Computed values

- aluminum nitride, nitrogen vacancy defect next to gallium substituting for aluminum (VN–GaAl), net magnetization 0 μB (q = +1), 1 μB (q = 0): HISS mass-weighted displacement ΔQ between the charge states (+1/0) 1.97 amu^½ Å, largest displacement of an atom between the charge states (+1/0) 0.17 Å
- amorphous oxide with a metal composition of In:Ga:Zn = 2:1:3, O atom (bonded to 1 In and 2 Zn; 3.87 Å from the defect) at an O vacancy holding one H (charge +1; as H on metal; the missing O was bonded to 3 In; nearest metals In at 2.1 Å, In at 2.2 Å, In at 2.6 Å, Ga at 2.7 Å and Ga at 3.2 Å): HSE06 on r2SCAN geometries (remark: such values missed their lab check; a learned potential made the glass) quadrupole coupling C_Q of ¹⁷O 3.98 MHz
- polar orthorhombic (Pca21) HfO2 with Sn on 6.25% of the cation sites, (111) film at -2% biaxial strain, one quasi-random Hf30Sn2O64 cell, uniform polarization reversal with the polar and spacer layers swapping roles: DFT (PBEsol) (remark: not checked against measurements) energy of the reversed state relative to the start, with the dopants left in place 0.0 meV per formula unit, spontaneous polarization (half the charge switched along c) 57.4 μC/cm²
- a-Si:H with C_H = 10 at.% (simulation cell: H12Si108), reaction Si-Si + CH3OH → Si-OCH3 + H-Si of one molecule with one Si-Si bond, at one 2.43 Å bond picked for a low product, with the attacked Si bonded to 4 Si, and the leaving Si to 4 Si at angles of 62°, 91° and 119° to the bond, in the product: r2SCAN+rVV10 (remark: a learned potential made the glass) Bader charge of the attacked Si 0.54 e, Bader charge of the leaving Si 0.70 e, Bader charge of the molecule's O -1.40 e, Bader charge of the transferred H -0.62 e